Calculated properties

crystal; system; functional; remark; result
low-density a-InGaZnO4 model with ρ = 4.75 g·cm⁻³; In atom (bonded to 5 O at 2.07 to 2.19 Å), undefected host, quenched structure no. 3; HSE06 on r2SCAN geometries; "such values missed their lab check, which had only other elements; a learned potential made the glass"; ¹¹⁵In NQCC (C_Q) 241 MHz
In-Ga-Zn oxide (amorphous, 1:2:1 metal atomic ratio); "In atom (with a share of the trapped electrons; neighbours O at 2.14, 2.21, 2.33 and 2.42 Å; nearest metal Zn at 2.57 Å; 2.78 Å from the defect) at interstitial H (charge -1; as a hydroxyl; nearest metals Ga at 2.5 Å, Ga at 2.6 Å, Zn at 2.6 Å, In at 2.8 Å and Ga at 2.8 Å)"; HSE06 on r2SCAN geometries; "such values missed their lab check, which had only other elements; a learned potential made the glass; it may ionize in a larger cell; metals trap two of the electrons, and in HSE06 such forms are almost never as stable as charge +1"; "¹¹⁵In NQCC (C_Q) -362 MHz; asymmetry ηQ of the quadrupole coupling tensor 0.40"
amorphous In-Ga-Zn oxide (In:Ga:Zn = 3:1:2); In atom (bonded to 4 O at 1.99 to 2.17 Å), defect-free, quenched sample 4; HSE06 on r2SCAN geometries; "such values missed their lab check, which had only other elements; a learned potential made the glass"; ¹¹⁵In NQCC (C_Q) -384 MHz
glassy In2O3; "In atom (with a share of the trapped electrons; neighbours O at 2.05, 2.20, 2.30 and 2.50 Å; nearest metal In at 2.90 Å; 3.86 Å from the defect) at interstitial H (charge -1; as a hydroxyl; nearest metals In at 2.7 Å, In at 2.9 Å, In at 2.9 Å, In at 3.0 Å and In at 3.2 Å)"; DFT-r2SCAN; "such values missed their lab check, which had only other elements; a learned potential made the glass; the structure isn't a minimum in HSE06; it may ionize in a larger cell; metals trap two of the electrons, and in HSE06 such forms are almost never as stable as charge +1; includes a lasting rearrangement of the glass"; "¹¹⁵In NQCC (C_Q) -340 MHz; asymmetry ηQ of the quadrupole coupling tensor 0.33"